First-principles data

r2SCAN predicts that Au3Sb (space group Pmmn) has an interband ε2 (3 eV) of 11 and an interband ε2 (5 eV) of 5.1.